Calculated properties

Calculations on a S dopant on an O site (next to 2 Fe) in Ba3ZrFe2O9 (P-3m1, No. 164) (3.7% S doping) with GAM yield a net spin moment of the cell of 24 μB.

With r²SCAN+D3(BJ), we obtain for the (010) surface of K2PdF3Br (Amm2) (9.9 Å film) a surface energy of 0.47 J/m2.

With v2-sregTM, we obtain for a (010) film of CaO3 (~9 Å thick, outermost O replaced by S) a theoretical band gap of 2.37 eV.

Calculations on a neutral H interstitial in MnGe2Cl6 (C2/m) (27-atom cell) with PBEsol+DMFT yield a largest lasting moment of a d shell in the paramagnet of 4.857 μB and a largest instantaneous moment of a d shell of 4.871 μB.

Calculations on a Cu dopant on a Ni site (5-fold site) in HfTi2Ni2Si3 (Pm, No. 6) (1 in every 8 substituted) with LDA yield a density of states within about 0.4 eV of the Fermi level of 0.824 states/eV per atom.

Calculations on Sb substituting for Pt in Pt2Si (I4/mmm) (12.5% Sb) with HSE12s yield a density of states within about 0.4 eV of the Fermi level of 0.319 states/eV per atom.

Calculations on KPbBi (P6_3mc, No. 186) with MVS yield a theoretical band gap of 0.49 eV.

With PBEsol, we obtain for the LiTlSe2 (110) surface (I-42d, No. 122) (d_slab = 8.4 Å) a theoretical band gap of 1.24 eV.

Calculations on Ti8Ir2Ga (C2/m, No. 12) with HSE06 (remark: doubtful: it includes the strain energy of another functional's geometry) yield an energy of formation of -0.53 eV/atom.

Calculations on the (10-10) surface of HfTiSi (P-62m) (6.0 Å film) with r2SCAN yield a mean distance to the nearest neighbour of 2.623 Å, a distance between the film's outermost nuclei of 4.560 Å and a shortest distance between two atoms of 2.524 Å.

With r2SCAN, we obtain for the AuZn (001) surface (P2_13, No. 198) (d_slab = 7.5 Å) (remark: doubtful) a density of states within about 0.2 eV of the Fermi level of 0.265 states/eV per atom.

Calculations on Ti6W3CoNi2 (Cmmm) with PBEsol yield a bulk modulus of 189 GPa.